First-principles data

MnHfF₆ (Fm-3m, no. 225) by HSE06 → theoretical smallest direct gap 6.22 eV, theoretical fundamental gap including spin–orbit effects 6.19 eV
Ca₄CuZn (P4/mmm, no. 123) by r²SCAN → per-atom electron population of the occupied Cu(3d) states 9.9, occupied Cu 3d band center relative to the Fermi level -2.79 eV, per-atom electron population of the occupied Zn(3d) states 10, occupied Zn 3d band center relative to the Fermi level -7.16 eV
C₁₆H₈N₆ (P2₁/c, no. 14) by r2SCAN+rVV10 → minimum C–H interatomic distance 1.08 Å, minimum C–N interatomic distance 1.16 Å, nearest-neighbour N–N distance 1.31 Å, nearest-neighbour C–C distance 1.38 Å
NaAgF₆ (R-3, no. 148) by r²SCAN → ratio of bulk modulus to shear modulus 1.95, speed of longitudinal sound waves 2.94 km s⁻¹, speed of sound (transverse waves) 1.62 km s⁻¹, average sound velocity 1.81 km s⁻¹, θD 224 K, minimal lattice thermal conductivity (k_min) 0.60 W m⁻¹ K⁻¹